Formula	System	Method	Result
the transition state in the aqueous oxidation of the Si-Si bond of Si(OH)3-SiH3 (a cluster model of silicon) by HOCl	3 further explicit waters, etchant at 1 mol/L, one-step oxidation; at this point: 2 Si-O bonds form, Si-Si breaks, O-Cl breaks and 3 H transfers	B3LYP-D4/C-PCM	distance between the central Si and the leaving Si 2.364 Å; imaginary-mode frequency νi (magnitude) 520 cm⁻¹; incipient Si–O bond length 2.027 Å; ∠(incoming group···central atom–leaving group) 81 °
first intermediate in the aqueous cleavage of the Si-Si bond of SiHF-Si on an edge of a ten-atom cage cut from silicon and capped with H, as on a (100) face (a cluster model of silicon) by OH⁻	3 further explicit waters, etchant at 1 mol/L, associative path; at this point: adduct	B3LYP-D4/C-PCM	distance between the central Si and the leaving Si 2.367 Å; silicon–oxygen distance in the new bond 1.709 Å; angle between the newly formed bond and the leaving-group bond 123 °